Calculations on thermal ALD of Mo on Mo(110) from MoCl5, then HI, then H2 (doses: 10 Pa for 2 s then 100 Pa for 10 s then 100 Pa for 10 s, with 5 s purges) with a mean-field microkinetic model on r2SCAN+rVV10//rev-vdW-DF2 (worse than guessing on published processes) (remark: this model missed its lab check) yield a lower limit of the ALD temperature window (scanned from 50 to 400 °C) of 300 °C and an ALD process window, max. temperature (50–400 °C scanned) of 400 °C. With a mean-field microkinetic model on optB88-vdW//rev-vdW-DF2 (worse than guessing on published processes), we obtain for Rh thermal ALD on Rh(111) (precursor: RhCp(1,3-butadiene), first reactant: NH3, second reactant: H2) (doses: 10 Pa for 2 s then 100 Pa for 10 s then 100 Pa for 10 s, with 5 s purges) (remark: this model missed its lab check; the precursor already loosens a ligand as it lands; the model has no sink for the precursor's carbon, so any that stays limits growth) a lower limit of the ALD temperature window (scanned from 50 to 400 °C) of 325 °C. With a mean-field microkinetic model on optB88-vdW//rev-vdW-DF2 (worse than guessing on published processes), we obtain for thermal Ir ALD on Ir(111) using (MeCp)Ir(COD) followed by O3 and then H2 (doses: 10 Pa for 2 s then 100 Pa for 10 s then 100 Pa for 10 s, with 5 s purges, cod: 1,5-cyclooctadiene) (remark: this model missed its lab check; the model has no sink for the precursor's carbon, so any that stays limits growth) a lower limit of the ALD temperature window (scanned from 50 to 400 °C) of 275 °C. Calculations on thermal ALD of Ru on Ru(0001) from Ru(chd)(CO)3, then O3 (doses: 10 Pa for 2 s then 100 Pa for 10 s, with 5 s purges, chd: 1,3-cyclohexadiene) with a mean-field microkinetic model on optB88-vdW//rev-vdW-DF2 (worse than guessing on published processes) (remark: this model missed its lab check; the model has no sink for the precursor's carbon, so any that stays limits growth) yield a lower limit of the ALD temperature window (scanned from 50 to 400 °C) of 75 °C. Calculations on thermal ALD of WSi2 on Si-terminated tetragonal WSi2(112) from WCl5, then SiH3Cl (doses: 10 Pa for 2 s then 100 Pa for 10 s, with 5 s purges) with a mean-field microkinetic model on rev-vdW-DF2 (worse than guessing on published processes) (remark: this model missed its lab check; some by-products' volatility is assumed; whether it grows is reversed if a metal atom can join or leave the film with one halogen; saturation is unsure, as dense layers rebuild the surface; rests on which adsorbates are assumed to crowd each other; the precursor may go on decomposing, so the real window may end far lower; the film may be impure; by-products leave only because the model's crowding weakens their binding; a dose's limit may be the assumed depth at some temperatures; near this end, the cycles swing, perhaps falsely, and their mean is taken) yield a lower limit of the ALD temperature window (scanned from 50 to 400 °C) of 275 °C.